LC-ωPBE-D3(BJ)/SMD//B3LYP-D4 with no outer waters and a literature proton hydration energy gives the ionization equilibrium [Ga(CH3N5)2(OH)2(H2O)2]⁺ ⇌ H⁺ + [Ga(CH2N5)(CH3N5)(OH)2(H2O)] + H2O in aqueous media (ligand, in any protonation state: 5-aminotetrazolate) (remark: the same calculation in ωB97M-V/SMD missed its lab check; the method's mean absolute error on like measurements is 4.1 log units) a −log K_a at 25 °C of 3.2.
ωB97M-V/SMD//B3LYP-D4 with no outer waters and a literature proton hydration energy gives the formation of the [Sn(C2O4)(OH)3(H2O)]⁻ anion by H⁺ release from aqueous [Sn(C2O4)(OH)2(H2O)2] (ligand, in any protonation state: oxalate) (remark: this method missed its lab check; the method's mean absolute error on like measurements is 4.1 log units) a −log K_a at 25 °C of -2.1 and a standard free energy of reaction (ΔG°_r, 25 °C) of -11.9 kJ mol⁻¹.
PBE0-D3(BJ)/SMD//B3LYP-D4 with 12 explicit outer waters predicts that the solution-phase equilibrium [Cd(C2H4NO2)(H2O)4]⁺ ⇄ [Cd(C2H4NO2)(OH)(H2O)3] + H⁺ (solvent: water) (ligand, in any protonation state: glycinate) (remark: the same calculation in ωB97M-V/SMD missed its lab check; the method's mean absolute error on like measurements is 2.2 log units) has a −log K_a at 25 °C of 10.6.
PBE0-D3(BJ)/SMD//B3LYP-D4 with 12 explicit outer waters gives the ionization of [Hf(C3H2O4)(H2O)6]²⁺ in water to H⁺ and the conjugate base [Hf(C3H2O4)(OH)(H2O)5]⁺ (ligand, in any protonation state: malonate) (remark: the same calculation in ωB97M-V/SMD missed its lab check; the method's mean absolute error on like measurements is 2.2 log units) a −log K_a at 25 °C of 2.8.
PBE0-D3(BJ)/SMD//B3LYP-D4 with no outer waters and a literature proton hydration energy predicts that the aqueous equilibrium [Ba(C2HO4)(H2O)7]⁺ + H2O ⇌ [Ba(C2O4)(H2O)8] + H⁺ (ligand, in any protonation state: oxalate) (remark: the same calculation in ωB97M-V/SMD missed its lab check; the method's mean absolute error on like measurements is 4.1 log units) has a −log K_a at 25 °C of 9.2.
LC-ωPBE-D3(BJ)/SMD//B3LYP-D4 with no outer waters and a literature proton hydration energy gives the formation of the [Ru(SO4)(OH)(H2O)4]⁻ anion by H⁺ release from aqueous [Ru(SO4)(H2O)5] (ligand, in any protonation state: sulfate) (remark: the same calculation in ωB97M-V/SMD missed its lab check; the method's mean absolute error on like measurements is 4.1 log units; a structure keeps a stray imaginary mode) a −log K_a at 25 °C of 14.3.
PBE0-D3(BJ)/SMD//B3LYP-D4 with no outer waters and a literature proton hydration energy predicts that the aqueous equilibrium [Ce(C10H13N2O8)(H2O)2] ⇌ [Ce(C10H12N2O8)(H2O)2]⁻ + H⁺ (ligand, in any protonation state: ethylenediaminetetraacetate) (remark: the same calculation in ωB97M-V/SMD missed its lab check; the method's mean absolute error on like measurements is 4.1 log units) has a −log K_a at 25 °C of 2.7.
PBE0-D3(BJ)/SMD//B3LYP-D4 with no outer waters and a literature proton hydration energy gives the aqueous equilibrium [Bi(C5H7O2)(H2O)6]²⁺ ⇌ [Bi(C5H7O2)(OH)(H2O)2]⁺ + 3 H2O + H⁺ (ligand, in any protonation state: acetylacetonate) (remark: the same calculation in ωB97M-V/SMD missed its lab check; the method's mean absolute error on like measurements is 4.1 log units) a −log K_a at 25 °C of -0.8.
ωB97M-V/SMD//B3LYP-D4 with no outer waters and a literature proton hydration energy predicts that [Pb(SO4)(H2O)3] = [Pb(SO4)(OH)(H2O)]⁻ + H2O + H⁺ in water (ligand, in any protonation state: sulfate) (remark: this method missed its lab check; the method's mean absolute error on like measurements is 4.1 log units) has a −log K_a at 25 °C of 7.4 and a standard free energy of reaction (ΔG°_r, 25 °C) of 42.0 kJ mol⁻¹.
ωB97M-V/SMD//B3LYP-D4 with no outer waters and a literature proton hydration energy predicts that the solution-phase equilibrium [In(CH2N5)(CH3N5)(OH)(H2O)3]⁺ ⇄ [In(CH2N5)2(OH)(H2O)3] + H⁺ (solvent: water) (ligand, in any protonation state: 5-aminotetrazolate) (remark: this method missed its lab check; the method's mean absolute error on like measurements is 4.1 log units) has a −log K_a at 25 °C of 3.4 and a standard free energy of reaction (ΔG°_r, 25 °C) of 19.3 kJ mol⁻¹.
ωB97M-V/SMD//B3LYP-D4 with no outer waters and a literature proton hydration energy predicts that the formation of [Co(C2O4)(H2O)4]⁺(aq) from [Co(C2HO4)(H2O)5]²⁺(aq) with release of H⁺ and H2O into solution (ligand, in any protonation state: oxalate) (remark: this method missed its lab check; the method's mean absolute error on like measurements is 4.1 log units) has a −log K_a at 25 °C of -13.4 and a standard free energy of reaction (ΔG°_r, 25 °C) of -76.2 kJ mol⁻¹.
ωB97M-V/SMD//B3LYP-D4 with no outer waters and a literature proton hydration energy predicts that the formation of [CeCl2(OH)(H2O)4]⁺(aq) from [CeCl2(H2O)6]²⁺(aq) with release of H⁺ and H2O into solution (remark: this method missed its lab check; the method's mean absolute error on like measurements is 4.1 log units) has a −log K_a at 25 °C of -7.3 and a standard free energy of reaction (ΔG°_r, 25 °C) of -41.6 kJ mol⁻¹.
r2SCAN-D4/SMD//B3LYP-D4 with no outer waters and a literature proton hydration energy gives the ionization of [Cr(CH3N5)(OH)(H2O)4]²⁺ in water to H⁺ and the conjugate base [Cr(CH3N5)(OH)2(H2O)3]⁺ (ligand, in any protonation state: 5-aminotetrazolate) (remark: the same calculation in ωB97M-V/SMD missed its lab check; the method's mean absolute error on like measurements is 4.0 log units) a −log K_a at 25 °C of 1.3.
ωB97M-V/C-PCM//B3LYP-D4 with no outer waters and a literature proton hydration energy gives the formation of the [SnCl2(OH)]⁻ anion by H⁺ release from aqueous [SnCl2(H2O)] (remark: the same calculation in ωB97M-V/SMD missed its lab check) a −log K_a at 25 °C of -0.3.
ωB97M-V/C-PCM//B3LYP-D4 with no outer waters and a literature proton hydration energy predicts that the ionization equilibrium [Pb(C2H3O2)(H2O)3]⁺ ⇌ H⁺ + [Pb(C2H3O2)(OH)(H2O)] + H2O in aqueous media (ligand, in any protonation state: acetate) (remark: the same calculation in ωB97M-V/SMD missed its lab check) has a −log K_a at 25 °C of 4.9.
r2SCAN-D4/SMD//B3LYP-D4 with no outer waters and a literature proton hydration energy predicts that the ionization of [La(H3SiO4)(H2O)7]²⁺ in water to H⁺ and the conjugate base [La(H3SiO4)(OH)(H2O)6]⁺ (ligand, in any protonation state: silicate) (remark: the same calculation in ωB97M-V/SMD missed its lab check; the method's mean absolute error on like measurements is 4.0 log units) has a −log K_a at 25 °C of 9.9.
LC-ωPBE-D3(BJ)/SMD//B3LYP-D4 with no outer waters and a literature proton hydration energy predicts that the aqueous equilibrium [Fe(C2O4)(H2O)4] ⇌ [Fe(C2O4)(OH)(H2O)3]⁻ + H⁺ (ligand, in any protonation state: oxalate) (remark: the same calculation in ωB97M-V/SMD missed its lab check; the method's mean absolute error on like measurements is 4.1 log units) has a −log K_a at 25 °C of 11.9.
ωB97M-V/SMD//B3LYP-D4 with 12 explicit outer waters gives the solution-phase equilibrium [Au(C3H4N2)(H2O)]⁺ ⇄ [Au(C3H4N2)(OH)] + H⁺ (solvent: water) (ligand, in any protonation state: pyrazole) (remark: this method missed its lab check; the method's mean absolute error on like measurements is 1.6 log units) a −log K_a at 25 °C of 6.2 and a standard free energy of reaction (ΔG°_r, 25 °C) of 35.1 kJ mol⁻¹.
r2SCAN-D4/SMD//B3LYP-D4 with 12 explicit outer waters gives the formation of [Sn(NH3)(OH)(H2O)2]⁺(aq) from [Sn(NH3)(H2O)4]²⁺(aq) with release of H⁺ and H2O into solution (remark: the same calculation in ωB97M-V/SMD missed its lab check; the method's mean absolute error on like measurements is 2.6 log units) a −log K_a at 25 °C of -0.4.
ωB97M-V/SMD//B3LYP-D4 with 12 explicit outer waters gives the aqueous equilibrium [Sc(C3H2O4)(H2O)4]⁺ + H2O ⇌ [Sc(C3H2O4)(OH)(H2O)4] + H⁺ (ligand, in any protonation state: malonate) (remark: this method missed its lab check; the method's mean absolute error on like measurements is 1.6 log units) a −log K_a at 25 °C of 6.6 and a standard free energy of reaction (ΔG°_r, 25 °C) of 37.8 kJ mol⁻¹.
PBE0-D3(BJ)/SMD//B3LYP-D4 with 12 explicit outer waters predicts that the ionization equilibrium [La(SO4)(H2O)8]⁺ ⇌ H⁺ + [La(SO4)(OH)(H2O)6] + H2O in aqueous media (ligand, in any protonation state: sulfate) (remark: the same calculation in ωB97M-V/SMD missed its lab check; the method's mean absolute error on like measurements is 2.2 log units) has a −log K_a at 25 °C of 5.4.
LC-ωPBE-D3(BJ)/SMD//B3LYP-D4 with no outer waters and a literature proton hydration energy predicts that the solution-phase equilibrium [VOF(H2O)4]⁺ ⇄ [VOF(OH)(H2O)3] + H⁺ (solvent: water) (remark: the same calculation in ωB97M-V/SMD missed its lab check; the method's mean absolute error on like measurements is 4.1 log units) has a −log K_a at 25 °C of 6.0.
ωB97M-V/C-PCM//B3LYP-D4 with no outer waters and a literature proton hydration energy gives the formation of [Sc(C5H7O2)(OH)(H2O)3]⁺(aq) from [Sc(C5H7O2)(H2O)5]²⁺(aq) with release of H⁺ and H2O into solution (ligand, in any protonation state: acetylacetonate) (remark: the same calculation in ωB97M-V/SMD missed its lab check) a −log K_a at 25 °C of -1.9.
r2SCAN-D4/SMD//B3LYP-D4 with no outer waters and a literature proton hydration energy predicts that the ionization of [Y(C5H7O2)(H2O)6]²⁺ in water to H⁺ and the conjugate base [Y(C5H7O2)(OH)(H2O)5]⁺ (ligand, in any protonation state: acetylacetonate) (remark: the same calculation in ωB97M-V/SMD missed its lab check; the method's mean absolute error on like measurements is 4.0 log units) has a −log K_a at 25 °C of 9.8.